First-principles data

OH-terminated amorphous Al2O3 (7.2 OH nm⁻²), MoO2Cl2 adsorbed on a full inhibitor layer of pyrrole (bound by pyrrole + OH* → C4H4N* + H2O; 2.7 per nm²), 1.11 nm² supercell
functional: HSE06-D3(BJ)//r2SCAN+rVV10
remark: not checked against measurements; one patch of a glass that a learned potential made; the slab has a lower form
molecular ΔE_ads (negative for binding): -1.04 eV

amorphous InGaZnO4 generated with a cooling rate of 3 K/ps, Zn atom (bonded to 4 O; 3.85 Å from the defect) at an O vacancy holding one H (charge +1; as H on metal; the missing O was bonded to 2 In and 1 Ga; nearest metals Ga at 1.8 Å, In at 2.0 Å, In at 2.4 Å, Zn at 3.2 Å and Zn at 3.3 Å)
functional: r2SCAN meta-GGA
remark: not checked against measurements; a learned potential made the glass; without the cell's charged background, about 0.2 eV higher per unit of positive charge; with the core hole its sign may differ
Zn 1s BE shift (initial state only) vs. mean Zn BE of the defect-free film: 0.49 eV
ΔE_B(Zn 1s, initial state) with respect to the same site in the defect-free cell: 0.03 eV

gas-phase ion-pair dissociation e⁻ + SbCl2(SH) → SbCl(SH)⁺ + Cl⁻ + e⁻
functional: CCSD(T)//ωB97X-D3(BJ)
remark: not checked against measurements
thermochemical threshold E_th(0 K): 7.55 eV

bilayer of WSSe (S-W-Se from the bottom) on WSSe (Se-W-S from the bottom) in AbA CbC stacking, anion positions in capital letters, lowest atomic plane first
functional: rev-vdW-DF2 with spin-orbit coupling
remark: not checked against measurements
valence band maximum at the Γ point with respect to the top-surface vacuum level: -4.746 eV
fraction of the VBM state localized on layer 1 from the bottom: 50 %
fraction of the VBM state localized on layer 2 from the bottom: 50 %
E_C − E_vac,top at 0.55 of the Γ→K path: -3.686 eV
contribution of layer 1 from the bottom to the conduction band minimum: 50 %
contribution of layer 2 from the bottom to the conduction band minimum: 50 %

polar Pca2₁ phase of ZrO2 with 3.12 cat.% Te, fully relaxed Zr31TeO64 supercell, one special quasi-random structure
functional: r2SCAN meta-GGA
remark: not checked against measurements
VRH bulk modulus: 201 GPa
shear modulus (Voigt–Reuss–Hill average): 104 GPa

amorphous InGaO_x (In/Ga = 1/1), O atom (of a hydroxyl; neighbours In at 2.18 Å (which has 6 O), In at 2.24 Å (6 O), In at 2.61 Å (5 O); H at 0.975 Å; 0.97 Å from the defect) at interstitial H (charge -1; as a hydroxyl; nearest metals In at 2.4 Å, In at 2.5 Å, Ga at 2.8 Å, In at 2.9 Å and In at 3.0 Å)
functional: r2SCAN ΔSCF
remark: a learned potential made the glass; it may ionize in a larger cell; metals trap two of the electrons, and in HSE06 such forms are almost never as stable as charge +1; includes a lasting rearrangement of the glass; without the cell's charged background, about 0.2 eV higher per unit of positive charge
O 1s core-level binding energy shift relative to the O average in the defect-free film: 0.75 eV

α-cristobalite SiO2(101) with 4.9 single silanols per nm², reaction O-H* + Ru(EtCp)(dmpd) → O-Ru(dmpd)* + EtCpH (first ligand exchange; dmpd = 2,4-dimethylpentadienyl), 1.63 nm² cell
functional: r2SCAN+rVV10
remark: not checked against measurements
adsorption energy before reaction, E(adsorbed) − E(separated): -1.10 eV
energy of reaction between isolated reactants and isolated products: 1.62 eV
overall reaction energy at the best site found, separated reactants to separated products: 1.18 eV
reaction energy ΔE, separated reactants → adsorbed products (before desorption): -0.14 eV
product desorption energy: 1.76 eV

PdCd (space group P4/mmm, no. 123)
functional: RPBE + Boltzmann transport with electron-phonon scattering
remark: the same calculation in r2SCAN missed its lab check
a-axis phonon-limited resistivity at 295 K: 5.01 μΩ cm
electron-phonon resistivity at 295 K along [001]: 2.51 μΩ cm
resistivity due to phonon scattering at T = 295 K (1/σ_avg, with σ averaged over directions): 3.76 μΩ cm
electron mean free path λ at 295 K, from the ρλ product and the phonon-limited resistivity: 32.1 nm

gas-phase reaction ZrCp2Me2 + H2O → ZrCp2Me(OH) + CH4
functional: transition-state theory on CCSD(T)//PBE0-D3(BJ)
remark: not checked against measurements; the barrier from the reactants' complex may be much higher
log10 of the reaction frequency per molecule (s⁻¹) in 100 Pa of co-reactant at 200 °C: -1.4
log10 of the reaction frequency per molecule (s⁻¹) in 100 Pa of co-reactant at 300 °C: -0.9
log10 of the reaction frequency per molecule (s⁻¹) in 100 Pa of co-reactant at 400 °C: -0.5

NH2⁺ + OH⁻ channel in the electron-impact ion-pair dissociation of gas-phase NH2OH, parent molecule: hydroxylamine
functional: PBE0-D3(BJ)//ωB97X-D3(BJ)
remark: not checked against measurements
thermochemical threshold E_th(0 K): 12.11 eV

elemental rhodium (Rh) (space group Fm-3m, no. 225), Zr substituting for Rh at the (111) coherent twin boundary
functional: r2SCAN meta-GGA
zirconium Bader net charge at the nearest site to the fault plane: 1.71 e
shortest interatomic distance from Zr at the site adjacent to the fault plane (closest site): 2.719 Å
zirconium Bader net charge away from the fault (bulk-like site): 1.72 e
Zr nearest-neighbour distance far from the fault plane: 2.71 Å
relaxation volume Ω_rel in the bulk-like region distant from the fault: 6.2 Å3

dissociation of adsorbed SiI3CH3 into SiI2CH3* and I* on Si-terminated t-MoSi2(112) (tetragonal)
functional: optB88-vdW//rev-vdW-DF2
remark: not checked against measurements
reaction energy with each species adsorbed separately: -1.49 eV

gas-phase Si2H6 activation by Ir(CH2CHCH2)(CO)2 through oxidative addition to yield Ir(CH2CHCH2)(SiH3)2(CO)2
functional: PW6B95-D3(BJ)//ωB97X-D3(BJ)
remark: the same calculation in ωB97M-V missed its lab check on transition metals' reaction enthalpies
molar reaction enthalpy Δ_rH at T = 298 K: -104.0 kJ/mol

hydroxylated monoclinic HfO2 (001) surface with 7.6 bridging OH/nm², after uptake of 0.9 HF/nm², removal of one surface atom as H2O(g), 1.05 nm² surface cell
functional: r2SCAN+rVV10
remark: not checked against measurements; an upper bound
removal energy of the most easily removed site found, with surface species providing any ligands: 1.52 eV

amorphous In-Ga-Zn oxide (In:Ga:Zn = 1:2:1), O atom (neighbours Ga at 1.83 Å (which has 4 O), Ga at 1.85 Å (4 O), Zn at 1.99 Å (5 O); 2.86 Å from the defect) at an O vacancy holding one H (charge +1; as H on metal; the missing O was bonded to 1 In, 2 Ga and 1 Zn; nearest metals Zn at 1.9 Å, In at 2.0 Å, Ga at 2.4 Å, Ga at 2.9 Å and Ga at 3.2 Å)
functional: LAK on r2SCAN geometries
remark: such values missed their lab check; a learned potential made the glass; includes a lasting rearrangement of the glass
¹⁷O quadrupolar coupling constant C_Q: 5.31 MHz
quadrupole asymmetry parameter η: 0.26

near-interface C dangling bond with three Si back-bonds at Al2O3/4H-SiC(0001), 1.0 Å into the 4H-SiC from interface 2, the C face, (000-1), of 4H-SiC against Al2O3, total charge +1, reaction: C-H → bare C + H in a nearby bond
functional: HSE06 hybrid DFT
remark: one path at one site in one model; this method missed its lab check
activation barrier in the forward direction: 2.82 eV

NiAl (space group Pm-3m), Ar on Ni's site
functional: r2SCAN meta-GGA
remark: not checked against measurements
defect formation energy relative to the lowest-energy Ar site at the Ni-rich limit where a native defect becomes spontaneous: 1.25 eV
defect formation energy relative to the lowest-energy Ar site at the Al-rich limit where a native defect becomes spontaneous: 0.00 eV
relative formation energy of Ar (most stable site = 0) at chemical potentials midway between the two limits: 0.23 eV

decomposition of surface-bound MoOCl4 to surface-bound MoCl4 and O on Mo(110) with 3.6 coadsorbed C2H5 per nm², surface cell area 1.12 nm²
functional: harmonic transition-state theory on RPBE//rev-vdW-DF2
remark: the barrier may be too high, as the path starts above the reactants' lowest state; the layer rearranges into a higher form than its reference, and a lower one may exist; may be too fast, as any rise to the separated fragments isn't counted
log10 of the probability of reaction per impinging gas molecule at 300 °C, provided the layer does not block it: 0.0

elemental ruthenium (Ru) (space group P6_3/mmc, no. 194), Na solute
functional: RPBE on r2SCAN geometries
remark: the same calculation in r2SCAN missed its lab check on differences between solutes
equilibrium activation enthalpy of vacancy-assisted diffusion, with its most stable site as the zero of energy: 4.19 eV

zinc-blende indium monophosphide, Ga_P center, net magnetization 2 μB (q = +2), 3 μB (q = +1)
functional: DD-r2SCAN
remark: one charge is never the lowest (negative U); the same atoms are lower as another defect; the spin is unsure; such barriers missed their lab check, and real ones can be far lower
ΔE_b for hole capture, q = +1 (classical, from potential energy curves along the configuration coordinate): 0.08 eV

clean (100) surface of TiN, reaction Mo(PhEt)2 → C16H19Mo* + H* (by C-H scission, with the H going to the surface's N; Mo(PhEt)2 = bis(ethylbenzene)molybdenum), 1.16 nm² supercell
functional: optB88-vdW//r2SCAN+rVV10
remark: r2SCAN+rVV10 missed its lab check on barriers; crowded by its periodic images
reaction barrier from the adsorbed state: 1.25 eV

titanium- and carbon-doped cubic rocksalt Al0.67Sc0.33N (4.17% of cation sites and 4.17% of anion sites, respectively), fully relaxed Al30Sc16Ti2C2N46 supercell, one special quasi-random structure
functional: r2SCAN+rVV10
crystal volume per cation-sublattice site: 18.91 Å3

180° domain wall on (110) in polar orthorhombic (Pca21) Hf0.5Zr0.5O2, with the tetragonal pattern kept and the polar layers shifted by half a cell, cations ordered in planes that alternate along c
functional: r2SCAN+rVV10
remark: not checked against measurements
domain wall energy per unit area: 395.7 mJ/m²
barrier for rigid one-step wall motion, O staying in its cation tetrahedron: 27.7 mJ/m²
E_crit for rigid DW motion (0 K, O remaining in its cation tetrahedron): 1.6 MV/cm
polarisation change across the wall, with oxygen remaining in its cation tetrahedron: 107.8 μC/cm²
dilatation normal to the domain wall: 8 pm

solid Ga(py)Br3, molecular crystal, space group P21/c, 4 formula units per primitive cell
functional: PBE0-D4//rev-vdW-DF2
remark: the same calculation in rev-vdW-DF2 missed its lab check on differences between like compounds
sublimation energy excluding zero-point and thermal contributions: 123.4 kJ/mol
sublimation enthalpy at 298 K from the static energy with a −2RT correction: 118.4 kJ/mol
D4 dispersion correction to the static sublimation energy: 98.2 kJ/mol

Al(CH3CH(CH2)CH3)Br2/Al3Ta(110) (Al-terminated)
functional: detailed balance with unit sticking on rev-vdW-DF2
remark: this method missed its lab check on binding energies
desorption rate constant at 200 °C, log10(k/s⁻¹): -4.8
desorption rate constant at 300 °C, log10(k/s⁻¹): -0.8
desorption rate constant at 400 °C, log10(k/s⁻¹): 1.9

bare CoSi2(111), ending in a Si-Co-Si trilayer, butanethiol adsorbed, 1.10 nm² cell
functional: transition-state theory on r2SCAN+rVV10
remark: not checked against measurements
molecular desorption activation energy from the local Arrhenius slope at 250 °C: 1.19 eV
log10 of the prefactor of molecular desorption in s⁻¹ at 250 °C: 17.9
log10 of the rate constant for non-dissociative desorption in s⁻¹ at 150 °C: 3.7
log10 of the rate constant for non-dissociative desorption in s⁻¹ at 250 °C: 6.4
log10 of the rate constant for non-dissociative desorption in s⁻¹ at 350 °C: 8.2
log10 of the rate constant for non-dissociative desorption in s⁻¹ at 450 °C: 9.5

unsupported (101) slab of rutile SnO2 (space group P42/mnm) containing 6 cation layers, 3 HF adsorbed on each surface per 27 Å² cell
functional: r2SCAN+rVV10
remark: not checked against measurements
Bader group charge averaged over surface OH species with 2-fold cation coordination: -0.61 e

gaseous Hnacnac⁺, doublet, cation of: N,N'-dimethyl-2,4-pentanediimine (enamine)
functional: ωB97X-D3(BJ)
partial charge (Hirshfeld) of the N not bound to any H: -0.11 e
lowest spin population on any one CH3 group from Hirshfeld analysis: -0.02
highest integrated spin density on one CH3 moiety (Hirshfeld partitioning): 0.06
lowest Hirshfeld spin population on one C atom that bears no H: -0.06
highest Hirshfeld spin population on one C atom that bears no H: 0.03
Hirshfeld spin density on the NH group: 0.20

dissociative electron capture by gaseous LaCl2(NCO) to give LaCl(NCO) + Cl⁻
functional: r2SCAN-D4//ωB97X-D3(BJ)
remark: not checked against measurements
thermochemical threshold E_th(0 K): 1.70 eV

OH-terminated amorphous Ta2O5 (4.7 OH nm⁻²), reaction O-H* + RuCpEt(CO)2 → O-Ru(C5H5)(CO)2* + C2H6 (RuCpEt(CO)2 = dicarbonyl(cyclopentadienyl)(ethyl)ruthenium), 1.27 nm² supercell
functional: rev-vdW-DF2//r2SCAN+rVV10
remark: not checked against measurements; one patch of a glass that a learned potential made; the slab has a lower form
E(adsorbed products) − E(separated reactants): -1.32 eV
ΔE, separated reactants → separated products: -1.11 eV
energy of the separated products relative to the separated reactants, with surface annealing: -1.23 eV
by-product desorption energy: 0.21 eV

third intermediate in the aqueous cleavage of the Si-N bond of Si(NH2)(OH)2-NH2 (a cluster model of silicon nitride) by acid hydrolysis with H3O⁺, 3 further explicit waters, etchant at 1 mol/L, associative path; at this point: adduct
functional: ωB97M-V/SMD//B3LYP-D4
WBI of the Si–N bond to the leaving group: 0.44
partial charge on the central Si from IAO population analysis: 1.85 e
net atomic charge of the leaving N from IAO population analysis: -0.77 e

diamond cubic elemental silicon, Au_Si–O_i center, charge 0, Cs symmetry, local vibrational mode: the highest of 2, an asymmetric Si-O-Si stretch
functional: r2SCAN meta-GGA
isotopic shift in harmonic frequency when the defect's ¹⁶O is replaced by ¹⁸O: -49.4 cm⁻¹